[r2SCAN+rVV10] Sr3AlAs3 [Cmce, no. 64]: crystallographic density Dx = 4.29 g/cc, decomposition energy ΔEd (compound minus competing phases) = -41 meV/atom, crystal binding energy relative to isolated atoms = 3.96 eV/atom [lab value: Sr3AlAs3 (orthorhombic): density = 4.29 g/cm³ (200 K, from X-ray cell)]
[r2SCAN+rVV10] CuMg2InS4 [Pmn21, no. 31]: crystallographic density Dx = 3.39 g/cc, decomposition energy ΔEd (compound minus competing phases) = 44 meV/atom, crystal binding energy relative to isolated atoms = 3.96 eV/atom
[r2SCANh] YZr5N4 [C2/m]: crystallographic density Dx = 6.62 g/cc, decomposition energy ΔEd (compound minus competing phases) = 79 meV/atom
[r2SCAN+rVV10] In8Te12Se3 [C2/c]: crystallographic density Dx = 5.84 g/cc, decomposition energy ΔEd (compound minus competing phases) = -15 meV/atom, crystal binding energy relative to isolated atoms = 3.02 eV/atom